DFT results

The band of the antisymmetric Si-N stretch of NH bonded to two Si (one mode per cell) at the reacting site after the step N-H* + SiMe2(NMe2)2 → N-SiMe2(NMe2)* + HNMe2 on β-Si$_3$N$_4$(0001) with NH$_2$ and NH coverages of 6.0 and 6.0 nm⁻² (1.5 nm² cell) was studied in r²SCAN+rVV10 (remark: the product may have lower forms), where its mean length of the stretching bonds equals 1.718 Å, its Cartesian force constant between the bond's two atoms (along the bond) equals 19.8 eV/Å² and its share of the named motion in the band equals 67 %.
Within LC-ωPBE-D3(BJ)/SMD//B3LYP-D4, Si–N bond cleavage by aqueous OH⁻ in the silicon nitride cluster model Si(OH)$_3$-NHSiH$_3$ (3 further explicit waters, etchant at 1 mol/L, associative path) (remark: this method missed its lab check; the change with temperature is unreliable; ωB97M-V's Si-N barriers are far below those from measured etch rates) is found to have a log10 of the Eyring rate per bond in s⁻¹ (80 °C, 1 mol/L of etchant) of 3.7.
Within HSE, the B$_{\mathrm{i}}$ defect in quartz (SiO$_2$) (P3$_2$21) (charge +2, spin 1/2, about C1 symmetry, nucleus: O with 1 B at 1.54 Å and 2 Si at 1.71 to 1.76 Å, 1.54 Å from the atom with the most spin) (remark: this charge is never the stable one) is found to have an isotropic ¹⁷O hyperfine coupling a of -31.8 MHz, an axial ¹⁷O hyperfine coupling b (A∥ = a + 2b) of -6.07 MHz, a quadrupole coupling eQVzz/h of ¹⁷O of 6.44 MHz, a field-gradient asymmetry η of 0.28, a net spin on the atom (in its Voronoi cell) of 0.039 electrons and a net s spin on the atom (in its PAW sphere) of 0.003 electrons.
Within transition-state theory on ωB97M-V//r²SCAN+rVV10, Si3H8 adsorbed on amorphous Si$_2$N$_2$O (1.7 NH$_2$/nm², 3.4 OH/nm², 3.4 NH/nm²) (1.18 nm² cell, gas at 10 Pa) (remark: not checked against measurements; one patch of a glass that a learned potential made; the slab has a lower form) is found to have a log10 of the equilibrium fractional coverage by the intact molecule, ignoring reactions (250 °C) of -7.3.
Within r²SCAN+rVV10, acetic acid adsorbed on Si(100)-(2×1), with one OH and one H on each dimer, and every OH on the same side of the row (coverage 0.85 per nm², intact) (remark: at best metastable, as a reacted form is lower in r2SCAN+rVV10) is found to have a deformation energy of the surface of 0.15 eV, a deformation energy of the adsorbate of 0.07 eV, an interaction energy of the deformed adsorbate and surface of -1.00 eV and a nonlocal dispersion term of the adsorption energy of -0.21 eV.
Within ωB97X-D3(BJ), gaseous GeCl(OH)⁻ (doublet, anion of: chloro(hydroxo)germanium) is found to have a harmonic wavenumber (mode 1 of 6 in ascending order) of 149 cm-1, a harmonic wavenumber (mode 2 of 6 in ascending order) of 191 cm-1, a harmonic wavenumber (mode 3 of 6 in ascending order) of 267 cm-1, a harmonic wavenumber (mode 4 of 6 in ascending order) of 576 cm-1, a harmonic wavenumber (mode 5 of 6 in ascending order) of 849 cm-1 and a harmonic wavenumber (mode 6 of 6 in ascending order) of 3880 cm-1.
H⁻ formation from gas-phase WHF$_4$⁻ by neutral loss of WF$_4$ was studied in ωB97M-V//ωB97X-D3(BJ) (remark: not checked against measurements), where its dissociation energy at 0 K equals 3.89 eV.
*RuO$_2$ → *RuO + *O on Ru(0001) predosed with carbon to 3.9 atoms nm⁻² (1.02 nm² cell) was studied in RPBE//rev-vdW-DF2 (remark: the search may have missed a lower arrangement of the layer), where its activation barrier from the adsorbed reactant equals 0.34 eV.